Calculated properties

When antiperovskite Sr3SnO is calculated with EV93, the theoretical electronic band gap is 0.00 eV.